P_Al substitutional defect at the Σ5 (310)[001] symmetric tilt GB in CuAl2 (θ), substitutional at an Al site 2.4 Å from the GB plane, one solute per 0.91 nm² by DFT-r2SCAN (remark: not checked against measurements) -> segregation energy relative to a substitutional site in bulk CuAl2 (negative = favorable segregation) -0.04 eV